{"compound": "Sc₄SeTe₄", "space_group": "C2/m", "method": "r2SCAN+rVV10", "calculated energy gap [eV]": 0.0}
{"compound": "N₆Ta₃Y", "space_group": "P2₁/m", "system": "start: r²SCAN", "method": "GW (G0W0@r2SCAN)", "calculated energy gap [eV]": 1.3}
{"compound": "GaPd₂Y", "space_group": "Pnma", "method": "r2SCAN meta-GGA", "calculated energy gap [eV]": 0.0}
{"compound": "Mg3ZnO4", "space_group": "Cm", "method": "DD-r2SCANH with spin-orbit coupling", "calculated energy gap [eV]": 6.1}
{"compound": "LaTiO2N", "space_group": "I212121", "method": "HSE06 hybrid DFT", "calculated energy gap [eV]": 2.3}
{"compound": "chalcopyrite-type BeP₂Si", "system": "non-spin-polarized", "method": "r2SCAN meta-GGA", "calculated energy gap [eV]": 1.5}
{"compound": "Ag2HgSnTeSe3", "space_group": "P1", "method": "HSE06+D3", "calculated energy gap [eV]": 0.7}
{"compound": "Al₄Sb₂SnTe", "space_group": "I4̄2m", "method": "HSE06+D3", "calculated energy gap [eV]": 1.6}
{"compound": "Ag₇Cr₈CuHf₈S₃₂", "space_group": "Fmm2", "method": "HSE06 hybrid DFT", "calculated energy gap [eV]": 1.6}
{"compound": "Ni8MnRh15O32", "space_group": "P1", "method": "HSE06 hybrid DFT", "calculated energy gap [eV]": 2.3}
{"compound": "Bi₃CuZr₅", "space_group": "P6₃/mcm", "method": "r2SCAN+rVV10", "calculated energy gap [eV]": 0.0}
{"compound": "high-temperature clinopyroxene CrLiO₆Si₂", "method": "r2SCAN+U", "calculated energy gap [eV]": 3.7}